Crystal & System & Theory & Remark & Result \\
\hline
α-cristobalite SiO2(101) surface with a single-silanol density of 4.9 nm⁻² & reaction O-HfBr3* + H2O + H2O → O-HfBr2(OH)* + HBr + H2O (co-reactant's ligand exchange; following O-H* + HfBr4 → O-HfBr3* + HBr; the grafted Hf is bonded to one O and one OH of the surface), 1.63 nm² cell & HSE06-D3(BJ)//r²SCAN+rVV10 & not checked against measurements & joint adsorption energy of the two molecules in the pre-reaction state, bound if negative -1.75 eV; energy of the separated products relative to the separated reactants 0.32 eV \\
Si(100)-(2×1), with one H on each dimer atom & etch step (*Si)2(*SiH)SiF + HF(g) + H2O(g) → (*Si)2SiF2 + *SiH2 + H2O(g) (HF breaking the Si-Si dimer bond, with H2O as the proton's relay; doped with P; P in place of a subsurface Si, two bonds from the site), 1.18 nm² cell & r²SCAN+rVV10 & not checked against measurements; a state is metallic, and so sensitive to the k-mesh & pre-reaction coadsorption energy of the two molecules (negative values indicate binding) -0.86 eV \\